DFT results

MgPtSr (Pnma, no. 62), structure optimized with r2SCAN, axes chosen so that c > a > b by PBEsol → ballistic-limit conductance per cross-sectional area, current crossing the (001) plane 0.295 ×10¹⁵ S/m², ballistic-limit conductance per cross-sectional area, current crossing the (100) plane 0.285 ×10¹⁵ S/m², ballistic-limit conductance per cross-sectional area, current crossing the (010) plane 0.341 ×10¹⁵ S/m², ballistic-limit conductance per cross-sectional area, current crossing the (110) plane 0.354 ×10¹⁵ S/m², ballistic-limit conductance per cross-sectional area, current crossing the (101) plane 0.286 ×10¹⁵ S/m², ballistic-limit conductance per cross-sectional area, current crossing the (011) plane 0.343 ×10¹⁵ S/m²
a-InGaZnO4 obtained at a quenching rate of 270 K ps⁻¹, Ga atom (bonded to 5 O; 3.94 Å from the defect) at an O vacancy (charge +2; the missing O was bonded to 1 Ga and 2 Zn; nearest metals Ga at 2.0 Å, Ga at 3.0 Å, Zn at 3.0 Å, Zn at 3.0 Å and Ga at 3.1 Å) by r2SCAN (remark: such values missed their lab check; a learned potential made the glass; includes a lasting rearrangement of the glass) → NQCC C_Q for Ga-71 -18.7 MHz, quadrupolar asymmetry parameter ηQ 0.68
Ce substituting for Hf at the 180° domain wall on (100) in ferroelectric orthorhombic (Pca2_1) Hf0.5Zr0.5O2, with the tetragonal pattern reversed and the polar layers in register, cations ordered in planes that alternate along c, charge 0, defect at (0, 0, 0) of the non-polar parent's cell, one defect per 51 Å² of wall by HSE06 on r2SCAN+rVV10 geometries (remark: not checked against measurements; the wall slides freely from some places) → domain-wall binding energy of the defect (positive = bound) 0.245 eV
gaseous Mo(CO)6 by PBE0-D3(BJ) → magnitude of the electric dipole moment, μ 0.00 D, energy of the highest occupied molecular orbital (HOMO) -7.24 eV, computed HOMO-LUMO gap (E_LUMO − E_HOMO) 5.42 eV, ZPE 130.7 kJ mol⁻¹, molar entropy in the standard state at 298 K 472 J/(mol K)